Compound & Space group & System & expt. & Theory & Specific surface energy [J/m^2] \\
\hline
monoclinic Zn$_{2}$Si$_{2}$SbAs$_{3}$(001) surface & #5 & outermost layer half a layer of Sb, subsurface Zn & - & r²SCAN & 0.67 \\
hexagonal Y$_{5}$Ge$_{3}$(10$\bar{1}$1) surface & #193 & outermost layer half a layer of Y, subsurface Ge, Y, YGe, Y, Ge and 2 Y & - & r²SCAN & 1.35 \\
body-centered tetragonal indium(001) surface & - & outermost layer In, subsurface In & In (I4/mmm): mean surface energy = 0.6 J/m² & r²SCAN & 0.35 \\
trigonal MnSrSeO$_{6}$(0001) surface & #149 & outermost layer half a layer of Sr, subsurface 3 O & - & r²SCAN+U & 1.14 \\
tetragonal Au$_{2}$BaO$_{4}$(001) surface & #88 & outermost layer half a layer of Au, subsurface 2 O & - & r²SCAN & 1.36 \\
tetragonal Ti$_{2}$Y$_{2}$O$_{5}$Te$_{2}$(001) surface & #139 & outermost layer Te, subsurface Y & - & r²SCAN+rVV10 & 0.18 \\
cubic samarium (Sm) & #225 & (110) surface, outermost layer Sm, subsurface Sm & - & r²SCAN & 1.02 \\
monoclinic Ir$_{3}$InBa$_{4}$O$_{12}$(20$\bar{1}$) surface & #12 & outermost layer half a layer of In, subsurface Ba & - & r²SCAN & 0.84 \\
BaHf2F11 & Ibam & (010) surface, ending in half a plane of BaF over 2 F & - & r²SCAN & 0.34 \\
LaF3 & P-3c1 & (10-10) surface, ending in F over LaF, F and F & - & r²SCAN & 0.79 \\
cubic Al$_{4}$ScY(100) surface & #216 & outermost layer half a layer of Y, subsurface 2 Al & - & r²SCAN & 1.51 \\
CdZnTe2 & P-4m2 & (001) surface, ending in half a plane of Zn over Te & - & r²SCAN+rVV10 & 0.47 \\
orthorhombic InBa$_{4}$O(010) surface & #63 & outermost layer half a layer of Ba, subsurface Ba & - & r²SCAN+rVV10 & 0.46 \\
tetragonal Al$_{2}$AsP(112) surface & #115 & outermost layer Al$_{2}$AsP, subsurface Al$_{2}$AsP & - & r²SCAN & 0.94 \\
monoclinic praseodymium scandium borate(10$\bar{2}$) surface & - & outermost layer half a layer of B$_{4}$O$_{12}$, subsurface PrSc$_{3}$ & - & r²SCAN & 1.38 \\
ZnSiAsP & Cc & (010) surface, ending in ZnAs over SiP & - & r²SCAN & 0.88 \\